Computed values

## rhombohedral bismuth sulfide (space group R-3m, rhombohedral), wavelength: 589
HSE06 with independent particles, at long wavelengths results
static refractive index (HSE06, independent-particle approximation): 3.50
static birefringence Δn (HSE06, IPA): 0.183

## tetragonal Si<sub>2</sub>BP (space group I-42d, tetragonal), wavelength: 213
HSE06 with independent particles, at long wavelengths results
static refractive index (HSE06, independent-particle approximation): 3.02
static birefringence Δn (HSE06, IPA): 0.068